Calculated properties

r2SCAN shifted to the HSE06 gap gives AlAmTaO5 in C2/c a theoretical onset above band gap of 0.15 eV, an onset of direct absorption at 10 per μm of 1.63 eV, a direct absorption at 589 nm of 31 per μm and an efficiency of an ideal solar cell 0.5 μm thick by direct absorption of 29.3 %.

r2SCAN shifted to the HSE06 gap predicts that LaCu3S3 in P-31m has a theoretical onset above band gap of 0.51 eV, an onset of direct absorption at 10 per μm of 2.64 eV, a direct absorption at 589 nm of 0.00 per μm and an efficiency of an ideal solar cell 0.5 μm thick by direct absorption of 9.5 %.

r2SCAN shifted to the HSE06 gap predicts that Ra4ZrRu3O12 in R-3m has a theoretical onset above band gap of 0.08 eV, an onset of direct absorption at 10 per μm of 1.51 eV, a direct absorption at 589 nm of 4.0 per μm and an efficiency of an ideal solar cell 0.5 μm thick by direct absorption of 30.3 %.

r2SCAN+rVV10 shifted to the HSE06 gap predicts that Cs3AcBi2Se6 in C2/m has a theoretical onset above band gap of 0.30 eV, an onset of direct absorption at 10 per μm of 3.07 eV, a direct absorption at 589 nm of 0.00 per μm and an efficiency of an ideal solar cell 0.5 μm thick by direct absorption of 5.1 %.

r2SCAN+rVV10 shifted to the HSE06 gap predicts that RbNa2As in Pmmn has a theoretical onset above band gap of 0.20 eV, an onset of direct absorption at 10 per μm of 1.95 eV, a direct absorption at 589 nm of 12 per μm and an efficiency of an ideal solar cell 0.5 μm thick by direct absorption of 17.9 %.

r2SCAN shifted to the HSE06 gap predicts that CaZn2P2 in P-3m1 has a theoretical onset above band gap of 1.10 eV, an onset of direct absorption at 10 per μm of 3.12 eV, a direct absorption at 589 nm of 0.11 per μm and an efficiency of an ideal solar cell 0.5 μm thick by direct absorption of 7.6 %.

r2SCAN+rVV10 shifted to the HSE06 gap gives Rb2UGeTe4 in P2/m a theoretical onset above band gap of 0.40 eV, an onset of direct absorption at 10 per μm of 2.29 eV, a direct absorption at 589 nm of 5.1 per μm and an efficiency of an ideal solar cell 0.5 μm thick by direct absorption of 20.1 %.

r2SCAN+U+rVV10 shifted to the HSE06 gap gives Cs2VI5 in Fmm2 a theoretical onset above band gap of 0.37 eV, an onset of direct absorption at 10 per μm of 2.83 eV, a direct absorption at 589 nm of 0.085 per μm and an efficiency of an ideal solar cell 0.5 μm thick by direct absorption of 14.6 %.

r2SCAN+rVV10 shifted to the HSE06 gap predicts that KBa2NpS5 in Immm has a theoretical onset above band gap of 0.26 eV, an onset of direct absorption at 10 per μm of 2.27 eV, a direct absorption at 589 nm of 9.0 per μm and an efficiency of an ideal solar cell 0.5 μm thick by direct absorption of 24.6 %.

r2SCAN shifted to the HSE06 gap predicts that SmTbS3 in Pnma (remark: 4f levels left out) has a theoretical onset above band gap of 0.54 eV, an onset of direct absorption at 10 per μm of 3.01 eV, a direct absorption at 589 nm of 1.1 per μm and an efficiency of an ideal solar cell 0.5 μm thick by direct absorption of 13.1 %.

r2SCAN shifted to the HSE06 gap predicts that AgPuF6 in P-31c has a theoretical onset above band gap of 0.49 eV, an onset of direct absorption at 10 per μm of 2.21 eV, a direct absorption at 589 nm of 0.0090 per μm and an efficiency of an ideal solar cell 0.5 μm thick by direct absorption of 16.0 %.

r2SCAN+rVV10 shifted to the HSE06 gap gives PbBi6Te10 in R-3m a theoretical onset above band gap of 0.26 eV, an onset of direct absorption at 10 per μm of 1.45 eV, a direct absorption at 589 nm of 85 per μm and an efficiency of an ideal solar cell 0.5 μm thick by direct absorption of 23.3 %.